{"compound": "CoBC", "space_group": "P-6m2", "system": "at 3 GPa", "method": "PBEsol", "density of states within about 0.2 eV of the Fermi level [states/eV per atom]": 1.022, "mean Fermi velocity [10⁵ m/s]": 1.934, "spin polarisation near the Fermi level [%]": -85.91, "largest spin moment on one atom [μB]": 1.526}
{"compound": "Sb2S3", "space_group": "Pnma", "method": "PBE+D3(BJ)", "remark": "doubtful", "static dielectric constant": 74.1, "expt.": "static permittivity 15 (stibnite, in the basal plane, 298 K, at 1 kHz)"}
{"compound": "h-MgO", "system": "started as wurtzite", "method": "LDA", "density [g/cm³]": 3.127, "mean distance to the nearest neighbour [Å]": 1.995, "lattice constant a [Å]": 3.456, "lattice constant c [Å]": 4.139, "shortest distance from Mg to another atom [Å]": 1.995, "expt.": "MgO (periclase, Fm-3m): density 3.584 g/cm³ (single crystal, 298 K)"}
{"compound": "HfCoNiSi2", "space_group": "I-4m2", "system": "+1.5% shear strain between [100] and [001]", "method": "PET-OMat-S (machine-learned potential)", "energy relative to the unstrained cell [meV/atom]": 0.948, "shear stress [GPa]": 1.480}
{"compound": "Pd8Ge3Si", "space_group": "P-6m2", "method": "LDA", "remark": "doubtful: it includes the strain energy of another functional's geometry", "formation energy [eV per atom]": -0.45}
{"compound": "Al3InAs4", "space_group": "P-43m", "method": "HSE06", "computed smallest direct gap [eV]": 1.948}
{"compound": "SiC", "space_group": "P3m1", "method": "HSE06", "computed band gap [eV]": 1.52, "expt.": "SiC (phase not stated): band gap 3.0 eV (indirect, at low temperature)"}
{"compound": "Ga4P2AsSb", "space_group": "I-4", "system": "+1.6% biaxial strain in the (110) plane", "method": "PBE", "hole mass (harmonic mean over directions) [m_e]": 0.118}
{"compound": "MoS2", "system": "freestanding sheet, +1.6% uniaxial strain in its plane, at right angles to a shortest lattice vector, other dimensions held", "method": "HSE06@PBE", "electron affinity [eV]": 3.84}
{"compound": "BiIn2GaS6", "space_group": "R3", "method": "BLYP", "hole mass (harmonic mean over directions) [m_e]": 0.765}
{"compound": "AuCu3-type ScPd3", "method": "r2SCAN", "elastic constant C44 [GPa]": 88.75, "Poisson's ratio (Hill average)": 0.322, "longitudinal speed of sound in a polycrystal [km/s]": 5.084, "transverse speed of sound in a polycrystal [km/s]": 2.607, "elastic Debye temperature [K]": 346.7}
{"compound": "Ni2AlFe", "space_group": "P4/mmm", "method": "revPBE", "net magnetic moment [μB per atom]": 0.85}
{"compound": "CuZn2AlS4", "space_group": "I-42m", "method": "PET-MAD-S 1.6 (machine-learned potential)", "lowest optical phonon at the zone centre (negative if imaginary) [cm⁻¹]": 80.71}
{"compound": "Ga2AlN3", "space_group": "P3m1", "method": "LDA", "volume [Å³ per atom]": 10.9}
{"compound": "TiSi", "space_group": "Cmmm", "system": "+1.2% biaxial strain in the (100) plane", "method": "PBE", "remark": "without LO-TO splitting", "highest zone-center phonon frequency [cm⁻¹]": 341}
{"compound": "YAuH2O4", "space_group": "Pm", "method": "SevenNet-0 (machine-learned potential)", "formation energy [eV per atom]": -1.43}